DFT-PBEsol gives a neutral F interstitial in Ba2CuWO6 (I4/mmm) (30-atom cell, from the pure elements) a formation enthalpy of -0.36 eV.